Calculated properties

Ca₄Au₅Ge₃ (#8); r²SCAN; width of the hyperbolic range of photon energy: 0.03 eV; chroma C*: 7; lightness L*: 77; redness a*: -2; yellowness b*: 7; least plasma energy over polarisations: 1.56 eV
In₇Te₁₀ (#155); r2SCAN+rVV10; density: 5.59 g/cm³; energy above competing phases: -2 meV/atom; cohesive energy: 2.99 eV/atom
Mn₁₄FeGa(001) surface (#65); r²SCAN; surface energy: 1.61 J/m²
LaHI₂ (#194); r2SCAN+rVV10; lattice thermal conductivity along a at 300 K by the Boltzmann equation in r2SCAN: 7.44 W/(m K); lattice thermal conductivity along b at 300 K by the Boltzmann equation in r2SCAN: 7.44 W/(m K); lattice thermal conductivity along c at 300 K by the Boltzmann equation in r2SCAN: 1.14 W/(m K); free path beyond which half of the heat is carried at 300 K by the Boltzmann equation in r2SCAN: 47.9 nm; mean lattice thermal conductivity with one isotope of each element at 300 K by the Boltzmann equation in r2SCAN: 5.36 W/(m K); share of the heat-carrying phonons' scattering that is by four-phonon collisions at 300 K by the Boltzmann equation in r2SCAN: 7.4 %